1. MgHf₂N in C2/m: PET-OMat-S (machine-learned potential) lowest Γ-point phonon frequency excluding acoustic modes (imaginary reported as negative) 103.8 1/cm
2. Co₄ZnAl₃ in P4/mmm: PET-OMat-S (machine-learned potential) lowest Γ-point phonon frequency excluding acoustic modes (imaginary reported as negative) 120.8 1/cm
3. HgCd₆Se₅Te₂ in R3m: PET-MAD-S 1.6 (machine-learned potential) lowest Γ-point phonon frequency excluding acoustic modes (imaginary reported as negative) 16.47 1/cm
4. BaCuMnSe3 in P21/m: SevenNet-0 (machine-learned potential) lowest Γ-point phonon frequency excluding acoustic modes (imaginary reported as negative) 38.25 1/cm
5. La₆MoO₁₂ in R3̄: DFT (PBEsol) lowest Γ-point phonon frequency excluding acoustic modes (imaginary reported as negative) 84.00 1/cm, average high-frequency dielectric constant 5.049, long-wavelength index of refraction (isotropic average) 2.247, linear birefringence (e-ray index minus o-ray index) -0.080
6. ZnSc₂O in R3̄m: HSE12 lowest Γ-point phonon frequency excluding acoustic modes (imaginary reported as negative) 141.5 1/cm
7. Mg3CdBeSeTe4 in Cm: MACE-MPA-0 (machine-learned potential) lowest Γ-point phonon frequency excluding acoustic modes (imaginary reported as negative) 31.01 1/cm
8. AgGaSnSe₄ in Imma: DFT (PBEsol) lowest Γ-point phonon frequency excluding acoustic modes (imaginary reported as negative) 44.18 1/cm
9. TiNiSi₂ in P4/mmm: PET-OMat-S (machine-learned potential) lowest Γ-point phonon frequency excluding acoustic modes (imaginary reported as negative) 84.04 1/cm
10. MgZnIn₄Se₈ in R3m: PET-OMat-S (machine-learned potential) lowest Γ-point phonon frequency excluding acoustic modes (imaginary reported as negative) 24.61 1/cm
11. Hf₂TeSH₂Br₂ in Pm: SevenNet-l3i5+D3(BJ) (machine-learned potential) lowest Γ-point phonon frequency excluding acoustic modes (imaginary reported as negative) 77.96 1/cm
12. La₂Ru₂SnSi in P4mm: PET-OMat-S (machine-learned potential) lowest Γ-point phonon frequency excluding acoustic modes (imaginary reported as negative) 78.54 1/cm
13. Cr₆AlP in Pm3̄: HSEsol lowest Γ-point phonon frequency excluding acoustic modes (imaginary reported as negative) 199.0 1/cm
14. zinc orthogermanate in R3̄, [0001] axis strained uniaxially by -3%: B3LYP lowest Γ-point phonon frequency excluding acoustic modes (imaginary reported as negative) 69.86 1/cm
15. VFe₃ in Pm3̄m: DFT (PBEsol) (remark: doubtful) lowest Γ-point phonon frequency excluding acoustic modes (imaginary reported as negative) 216.1 1/cm
16. C₁₀Br₈N₂ in P2₁/c, at a pressure of 3 GPa: rVV10 lowest Γ-point phonon frequency excluding acoustic modes (imaginary reported as negative) 30.77 1/cm
17. SrPO₃ in I4/mmm: DFT (PBEsol) lowest Γ-point phonon frequency excluding acoustic modes (imaginary reported as negative) -374.0 1/cm, onset of the high-absorption region (α ≥ 10/μm) 2.368 eV, spectral reflectance at 589 nm 25.31 %, n(589 nm) 3.025, k (589 nm) 0.005, n(193 nm) 2.431
18. SrTeSe2 in P4mm: BEEF-vdW lowest Γ-point phonon frequency excluding acoustic modes (imaginary reported as negative) -45.09 1/cm
19. ordered Hg₀.₇₅Zn₀.₂₅Se in Amm2: DFT-LDA lowest Γ-point phonon frequency excluding acoustic modes (imaginary reported as negative) 16.29 1/cm
20. WIr₇ in Fm3̄m: GFN1-xTB (tight binding) lowest Γ-point phonon frequency excluding acoustic modes (imaginary reported as negative) 62.20 1/cm
21. CaMnPH in P63mc: SevenNet-l3i5 (machine-learned potential) (remark: not the ground state) lowest Γ-point phonon frequency excluding acoustic modes (imaginary reported as negative) 85.28 1/cm
22. Ir₈Fe in I4/mmm: PET-OMat-S (machine-learned potential) lowest Γ-point phonon frequency excluding acoustic modes (imaginary reported as negative) 111.0 1/cm
23. Rb2HCl in P4/mmm: DFT (r2SCAN) lowest Γ-point phonon frequency excluding acoustic modes (imaginary reported as negative) 34.61 1/cm
24. V₂ZrPd₄Ge₂Si₂ in Immm: PET-OMat-S (machine-learned potential) lowest Γ-point phonon frequency excluding acoustic modes (imaginary reported as negative) 81.14 1/cm
25. CaFeNiSi₂ in I4̄m2: MACE-MPA-0 (machine-learned potential) lowest Γ-point phonon frequency excluding acoustic modes (imaginary reported as negative) 164.9 1/cm
26. CrCo₂CuN in P4/mmm: SevenNet-l3i5 (machine-learned potential) lowest Γ-point phonon frequency excluding acoustic modes (imaginary reported as negative) 98.78 1/cm
27. Gd2MnIr4As3 in P-4m2: MACE-MPA-0 (machine-learned potential) lowest Γ-point phonon frequency excluding acoustic modes (imaginary reported as negative) 48.29 1/cm
28. Zn₄Hg₃Se₃Te₄ in R3m: Stillinger-Weber (force field) lowest Γ-point phonon frequency excluding acoustic modes (imaginary reported as negative) 19.82 1/cm
29. LiLuNiPb in F-43m: DFT (PBEsol) lowest Γ-point phonon frequency excluding acoustic modes (imaginary reported as negative) 122.0 1/cm
30. Fe₅B₂ in C2/c: SevenNet-l3i5 (machine-learned potential) lowest Γ-point phonon frequency excluding acoustic modes (imaginary reported as negative) 104.5 1/cm
31. HgCd4S2Te3 in R3m: Stillinger-Weber (force field) lowest Γ-point phonon frequency excluding acoustic modes (imaginary reported as negative) 31.32 1/cm
32. cadmium hexafluorozirconate in Cmme: SevenNet-0+D3(BJ) (machine-learned potential) lowest Γ-point phonon frequency excluding acoustic modes (imaginary reported as negative) -42.14 1/cm